r2SCAN with spin–orbit coupling + Boltzmann transport with a constant mean free path gives tetragonal cesium copper sulfide (CsCu4S3) [No. 123] (r²SCAN geometry) (remark: the same calculation in r2SCAN missed its lab check; so anisotropic that a polycrystal's value can lie far from the mean) an initial slope dρ_H/dB of the ordinary Hall resistivity for B ∥ a at 295 K (negative if electron-like) of 4.39 ×10⁻¹⁰ m³/C, an ordinary Hall coefficient R0 in the low-field limit (T = 295 K, H ∥ c, negative for electrons) of 7.99 ×10⁻¹⁰ m³/C and an ordinary Hall effect (OHE) coefficient averaged over orientations at 295 K (weak field, negative for electrons) of 5.59 ×10⁻¹⁰ m³/C. r2SCAN + Boltzmann transport with a constant relaxation time predicts that cubic Lu-Pb compound LuPb3 [No. 221] (r²SCAN geometry) (remark: this method missed its lab check on Hall coefficients for a constant mean free path) has a normal Hall coefficient at 295 K (low field, negative for n-type conduction) of 1.00 ×10⁻¹⁰ m³/C. r2SCAN + Boltzmann transport with a constant relaxation time gives tetragonal barium rhodium phosphide (BaRh2P2) [No. 139] (r²SCAN geometry) (remark: this method missed its lab check on Hall coefficients for a constant mean free path; a component's sign depends on the scattering that is assumed) an initial slope dρ_H/dB of the ordinary Hall resistivity for B ∥ a at 295 K (negative if electron-like) of -0.332 ×10⁻¹⁰ m³/C, an ordinary Hall coefficient R0 in the low-field limit (T = 295 K, H ∥ c, negative for electrons) of 0.493 ×10⁻¹⁰ m³/C and an ordinary Hall effect (OHE) coefficient averaged over orientations at 295 K (weak field, negative for electrons) of -0.057 ×10⁻¹⁰ m³/C. PBEsol + Boltzmann transport with a constant mean free path predicts that Hf3Ni2Si3 [Cmcm] (r2SCAN structure, axes a < b < c) (remark: the same calculation in r2SCAN missed its lab check) has an initial slope dρ_H/dB of the ordinary Hall resistivity for B ∥ a at 295 K (negative if electron-like) of -0.989 ×10⁻¹⁰ m³/C, an ordinary Hall effect (OHE) coefficient in a weak b-axis magnetic field at 295 K (negative for electrons) of 1.85 ×10⁻¹⁰ m³/C, an ordinary Hall coefficient R0 in the low-field limit (T = 295 K, H ∥ c, negative for electrons) of 6.26 ×10⁻¹⁰ m³/C and an ordinary Hall effect (OHE) coefficient averaged over orientations at 295 K (weak field, negative for electrons) of 2.38 ×10⁻¹⁰ m³/C. LAK + Boltzmann transport with a constant relaxation time gives Rb3Au7 [Cmmm] (r2SCAN structure, axes a < c < b) (remark: the same calculation in r2SCAN missed its lab check on Hall coefficients for a constant mean free path; a component's sign depends on the scattering that is assumed; so anisotropic that a polycrystal's value can lie far from the mean) an initial slope dρ_H/dB of the ordinary Hall resistivity for B ∥ a at 295 K (negative if electron-like) of 0.841 ×10⁻¹⁰ m³/C, an ordinary Hall effect (OHE) coefficient in a weak b-axis magnetic field at 295 K (negative for electrons) of 2.34 ×10⁻¹⁰ m³/C, an ordinary Hall coefficient R0 in the low-field limit (T = 295 K, H ∥ c, negative for electrons) of 10.8 ×10⁻¹⁰ m³/C and an ordinary Hall effect (OHE) coefficient averaged over orientations at 295 K (weak field, negative for electrons) of 4.64 ×10⁻¹⁰ m³/C. r2SCAN with spin–orbit coupling + Boltzmann transport with a constant relaxation time predicts that cubic lithium copper germanide (LiCu2Ge) [No. 225] (r²SCAN geometry) (remark: the same calculation in r2SCAN missed its lab check on Hall coefficients for a constant mean free path) has a normal Hall coefficient at 295 K (low field, negative for n-type conduction) of 1.31 ×10⁻¹⁰ m³/C. HSE06 + Boltzmann transport with a constant relaxation time gives Ba3Al2Ge2 [Immm] (r2SCAN structure, axes a < b < c) (remark: the same calculation in r2SCAN missed its lab check on Hall coefficients for a constant mean free path; a component's sign depends on the scattering that is assumed; so anisotropic that a polycrystal's value can lie far from the mean) an initial slope dρ_H/dB of the ordinary Hall resistivity for B ∥ a at 295 K (negative if electron-like) of 42.1 ×10⁻¹⁰ m³/C, an ordinary Hall effect (OHE) coefficient in a weak b-axis magnetic field at 295 K (negative for electrons) of -8.37 ×10⁻¹⁰ m³/C, an ordinary Hall coefficient R0 in the low-field limit (T = 295 K, H ∥ c, negative for electrons) of 4.77 ×10⁻¹⁰ m³/C and an ordinary Hall effect (OHE) coefficient averaged over orientations at 295 K (weak field, negative for electrons) of 12.8 ×10⁻¹⁰ m³/C. r2SCAN + Boltzmann transport with a constant mean free path predicts that cubic Lu-Pd compound LuPd3 [No. 221] (r²SCAN geometry) (remark: this method missed its lab check) has a normal Hall coefficient at 295 K (low field, negative for n-type conduction) of 3.12 ×10⁻¹⁰ m³/C. r2SCAN + Boltzmann transport with a constant mean free path gives orthorhombic V3GeN [No. 63] (geometry optimized at the r²SCAN level, axis convention a < c < b) (remark: this method missed its lab check; a lower, magnetic state may exist; a component's sign depends on the scattering that is assumed) an initial slope dρ_H/dB of the ordinary Hall resistivity for B ∥ a at 295 K (negative if electron-like) of 0.552 ×10⁻¹⁰ m³/C, an ordinary Hall effect (OHE) coefficient in a weak b-axis magnetic field at 295 K (negative for electrons) of -0.938 ×10⁻¹⁰ m³/C, an ordinary Hall coefficient R0 in the low-field limit (T = 295 K, H ∥ c, negative for electrons) of -3.03 ×10⁻¹⁰ m³/C and an ordinary Hall effect (OHE) coefficient averaged over orientations at 295 K (weak field, negative for electrons) of -1.14 ×10⁻¹⁰ m³/C. LAK + Boltzmann transport with a constant relaxation time gives trigonal LaGeI [No. 164] (r²SCAN geometry) (remark: the same calculation in r2SCAN missed its lab check on Hall coefficients for a constant mean free path; without dispersion, so weakly bound layers or chains may lie too far apart; so anisotropic that a polycrystal's value can lie far from the mean; numerically unsure, as it hardly conducts in one direction) an initial slope dρ_H/dB of the ordinary Hall resistivity for B ∥ a at 295 K (negative if electron-like) of -3.36 ×10⁻¹⁰ m³/C, an ordinary Hall coefficient R0 in the low-field limit (T = 295 K, H ∥ c, negative for electrons) of -3.24 ×10⁻¹⁰ m³/C and an ordinary Hall effect (OHE) coefficient averaged over orientations at 295 K (weak field, negative for electrons) of -3.32 ×10⁻¹⁰ m³/C. LAK + Boltzmann transport with a constant relaxation time predicts that orthorhombic Sr-In compound SrIn [No. 43] (crystal structure from r2SCAN, cell edges c, a, b in order of increasing length) (remark: the same calculation in r2SCAN missed its lab check on Hall coefficients for a constant mean free path; its Fermi surface is small, so slight doping could change this greatly; so anisotropic that a polycrystal's value can lie far from the mean) has an initial slope dρ_H/dB of the ordinary Hall resistivity for B ∥ a at 295 K (negative if electron-like) of -7.16 ×10⁻¹⁰ m³/C, an ordinary Hall effect (OHE) coefficient in a weak b-axis magnetic field at 295 K (negative for electrons) of 53.4 ×10⁻¹⁰ m³/C, an ordinary Hall coefficient R0 in the low-field limit (T = 295 K, H ∥ c, negative for electrons) of -51.9 ×10⁻¹⁰ m³/C and an ordinary Hall effect (OHE) coefficient averaged over orientations at 295 K (weak field, negative for electrons) of -1.89 ×10⁻¹⁰ m³/C. r2SCAN + Boltzmann transport with a constant mean free path predicts that tetragonal strontium copper germanide (SrCu2Ge2) [No. 139] (r²SCAN geometry) (remark: this method missed its lab check; the bands' parts of the mean Hall coefficient nearly cancel, so unequal scattering could change even its sign) has an initial slope dρ_H/dB of the ordinary Hall resistivity for B ∥ a at 295 K (negative if electron-like) of 1.21 ×10⁻¹⁰ m³/C, an ordinary Hall coefficient R0 in the low-field limit (T = 295 K, H ∥ c, negative for electrons) of -0.519 ×10⁻¹⁰ m³/C and an ordinary Hall effect (OHE) coefficient averaged over orientations at 295 K (weak field, negative for electrons) of 0.631 ×10⁻¹⁰ m³/C. HSE06 + Boltzmann transport with a constant mean free path predicts that tetragonal hafnium silicon telluride (HfSiTe) [No. 129] (r²SCAN geometry) (remark: the same calculation in r2SCAN missed its lab check; without dispersion, so weakly bound layers or chains may lie too far apart; so anisotropic that a polycrystal's value can lie far from the mean) has an initial slope dρ_H/dB of the ordinary Hall resistivity for B ∥ a at 295 K (negative if electron-like) of -9.90 ×10⁻¹⁰ m³/C, an ordinary Hall coefficient R0 in the low-field limit (T = 295 K, H ∥ c, negative for electrons) of 0.566 ×10⁻¹⁰ m³/C and an ordinary Hall effect (OHE) coefficient averaged over orientations at 295 K (weak field, negative for electrons) of -6.41 ×10⁻¹⁰ m³/C. HSE06 + Boltzmann transport with a constant relaxation time gives tetragonal Li-Au-Sn compound Li2AuSn2 [No. 141] (r²SCAN geometry) (remark: the same calculation in r2SCAN missed its lab check on Hall coefficients for a constant mean free path) an initial slope dρ_H/dB of the ordinary Hall resistivity for B ∥ a at 295 K (negative if electron-like) of 3.46 ×10⁻¹⁰ m³/C, an ordinary Hall coefficient R0 in the low-field limit (T = 295 K, H ∥ c, negative for electrons) of 2.31 ×10⁻¹⁰ m³/C and an ordinary Hall effect (OHE) coefficient averaged over orientations at 295 K (weak field, negative for electrons) of 3.07 ×10⁻¹⁰ m³/C. HSE06 + Boltzmann transport with a constant mean free path gives tetragonal sodium palladium hydride (Na2PdH2) [No. 139] (r²SCAN geometry) (remark: the same calculation in r2SCAN missed its lab check; so anisotropic that a polycrystal's value can lie far from the mean) an initial slope dρ_H/dB of the ordinary Hall resistivity for B ∥ a at 295 K (negative if electron-like) of -203 ×10⁻¹⁰ m³/C, an ordinary Hall coefficient R0 in the low-field limit (T = 295 K, H ∥ c, negative for electrons) of -13.4 ×10⁻¹⁰ m³/C and an ordinary Hall effect (OHE) coefficient averaged over orientations at 295 K (weak field, negative for electrons) of -140 ×10⁻¹⁰ m³/C. LAK + Boltzmann transport with a constant mean free path gives hexagonal Hf-Be compound HfBe2 [No. 191] (r²SCAN geometry) (remark: the same calculation in r2SCAN missed its lab check; the lattice has imaginary phonons at 295 K in one or more functionals) an initial slope dρ_H/dB of the ordinary Hall resistivity for B ∥ a at 295 K (negative if electron-like) of 0.841 ×10⁻¹⁰ m³/C, an ordinary Hall coefficient R0 in the low-field limit (T = 295 K, H ∥ c, negative for electrons) of 3.26 ×10⁻¹⁰ m³/C and an ordinary Hall effect (OHE) coefficient averaged over orientations at 295 K (weak field, negative for electrons) of 1.65 ×10⁻¹⁰ m³/C. HSE06 + Boltzmann transport with a constant relaxation time gives trigonal lithium titanium sulfide (LiTi3S6) [No. 164] (r²SCAN geometry) (remark: the same calculation in r2SCAN missed its lab check on Hall coefficients for a constant mean free path; without dispersion, so weakly bound layers or chains may lie too far apart; so anisotropic that a polycrystal's value can lie far from the mean; numerically unsure, as it hardly conducts in one direction) an initial slope dρ_H/dB of the ordinary Hall resistivity for B ∥ a at 295 K (negative if electron-like) of -12.0 ×10⁻¹⁰ m³/C, an ordinary Hall coefficient R0 in the low-field limit (T = 295 K, H ∥ c, negative for electrons) of -6.16 ×10⁻¹⁰ m³/C and an ordinary Hall effect (OHE) coefficient averaged over orientations at 295 K (weak field, negative for electrons) of -10.1 ×10⁻¹⁰ m³/C. r2SCAN + Boltzmann transport with a constant relaxation time gives orthorhombic niobium boride (Nb5B6) [No. 65] (geometry optimized at the r²SCAN level, axis convention a < c < b) (remark: this method missed its lab check on Hall coefficients for a constant mean free path) an initial slope dρ_H/dB of the ordinary Hall resistivity for B ∥ a at 295 K (negative if electron-like) of -6.17 ×10⁻¹⁰ m³/C, an ordinary Hall effect (OHE) coefficient in a weak b-axis magnetic field at 295 K (negative for electrons) of -2.52 ×10⁻¹⁰ m³/C, an ordinary Hall coefficient R0 in the low-field limit (T = 295 K, H ∥ c, negative for electrons) of -1.08 ×10⁻¹⁰ m³/C and an ordinary Hall effect (OHE) coefficient averaged over orientations at 295 K (weak field, negative for electrons) of -3.26 ×10⁻¹⁰ m³/C. r2SCAN with spin–orbit coupling + Boltzmann transport with a constant mean free path predicts that Ni8Bi8SI [P4] (r2SCAN structure) (remark: the same calculation in r2SCAN missed its lab check; a component's sign depends on the scattering that is assumed; so anisotropic that a polycrystal's value can lie far from the mean) has an initial slope dρ_H/dB of the ordinary Hall resistivity for B ∥ a at 295 K (negative if electron-like) of -1.60 ×10⁻¹⁰ m³/C, an ordinary Hall coefficient R0 in the low-field limit (T = 295 K, H ∥ c, negative for electrons) of -16.8 ×10⁻¹⁰ m³/C and an ordinary Hall effect (OHE) coefficient averaged over orientations at 295 K (weak field, negative for electrons) of -6.66 ×10⁻¹⁰ m³/C. LAK + Boltzmann transport with a constant relaxation time predicts that Sc3RhC4 [C2/m] (r2SCAN structure, axes c < a < b) (remark: the same calculation in r2SCAN missed its lab check on Hall coefficients for a constant mean free path; so anisotropic that a polycrystal's value can lie far from the mean) has an ordinary Hall effect (OHE) coefficient averaged over orientations at 295 K (weak field, negative for electrons) of 11.6 ×10⁻¹⁰ m³/C. HSE06 + Boltzmann transport with a constant relaxation time predicts that B19 MoRh [Pmma] (r2SCAN structure, axes b < a < c) (remark: the same calculation in r2SCAN missed its lab check on Hall coefficients for a constant mean free path; the lattice has imaginary phonons at 295 K in one or more functionals) has an initial slope dρ_H/dB of the ordinary Hall resistivity for B ∥ a at 295 K (negative if electron-like) of 1.73 ×10⁻¹⁰ m³/C, an ordinary Hall effect (OHE) coefficient in a weak b-axis magnetic field at 295 K (negative for electrons) of 2.36 ×10⁻¹⁰ m³/C, an ordinary Hall coefficient R0 in the low-field limit (T = 295 K, H ∥ c, negative for electrons) of 0.870 ×10⁻¹⁰ m³/C and an ordinary Hall effect (OHE) coefficient averaged over orientations at 295 K (weak field, negative for electrons) of 1.65 ×10⁻¹⁰ m³/C. PBEsol + Boltzmann transport with a constant relaxation time predicts that tetragonal lithium calcium tantalum oxide (Li2Ca2Ta3O10) [No. 139] (r²SCAN geometry) (remark: the same calculation in r2SCAN missed its lab check on Hall coefficients for a constant mean free path; so anisotropic that a polycrystal's value can lie far from the mean; numerically unsure, as it hardly conducts in one direction) has an initial slope dρ_H/dB of the ordinary Hall resistivity for B ∥ a at 295 K (negative if electron-like) of -3.58 ×10⁻¹⁰ m³/C, an ordinary Hall coefficient R0 in the low-field limit (T = 295 K, H ∥ c, negative for electrons) of -14.5 ×10⁻¹⁰ m³/C and an ordinary Hall effect (OHE) coefficient averaged over orientations at 295 K (weak field, negative for electrons) of -7.23 ×10⁻¹⁰ m³/C. r2SCAN with spin–orbit coupling + Boltzmann transport with a constant relaxation time gives tetragonal platinum indium arsenide (Pt5InAs) [No. 123] (r²SCAN geometry) (remark: the same calculation in r2SCAN missed its lab check on Hall coefficients for a constant mean free path; a component's sign depends on the scattering that is assumed) an initial slope dρ_H/dB of the ordinary Hall resistivity for B ∥ a at 295 K (negative if electron-like) of 14.2 ×10⁻¹⁰ m³/C, an ordinary Hall coefficient R0 in the low-field limit (T = 295 K, H ∥ c, negative for electrons) of 2.00 ×10⁻¹⁰ m³/C and an ordinary Hall effect (OHE) coefficient averaged over orientations at 295 K (weak field, negative for electrons) of 10.2 ×10⁻¹⁰ m³/C. LAK + Boltzmann transport with a constant relaxation time gives hexagonal GeNb3S6 [No. 193] (r²SCAN geometry) (remark: the same calculation in r2SCAN missed its lab check on Hall coefficients for a constant mean free path; so anisotropic that a polycrystal's value can lie far from the mean) an initial slope dρ_H/dB of the ordinary Hall resistivity for B ∥ a at 295 K (negative if electron-like) of 7.01 ×10⁻¹⁰ m³/C, an ordinary Hall coefficient R0 in the low-field limit (T = 295 K, H ∥ c, negative for electrons) of 13.0 ×10⁻¹⁰ m³/C and an ordinary Hall effect (OHE) coefficient averaged over orientations at 295 K (weak field, negative for electrons) of 9.02 ×10⁻¹⁰ m³/C.